Task: estimate the DFT (LDA) result for tetragonal Cr2MnFe (No. 123).
Answer: computed E_gap 0.00 eV

Task: estimate the hybrid DFT (HSE06) result for tetragonal GeSi2 (No. 119) (under biaxial strain of +1% in the (001) plane, other dimensions fixed).
Answer: computed E_gap 1.05 eV

Task: estimate the DFT-PBEsol result for zinc-blende cadmium(II) telluride (No. 216).
Answer: computed E_gap 0.62 eV
As measured, CdTe (F-43m) has a band gap of 1.5 eV (zinc blende).

Task: estimate the DFT (LDA) result for orthorhombic AlBN2 (No. 59).
Answer: computed E_gap 3.29 eV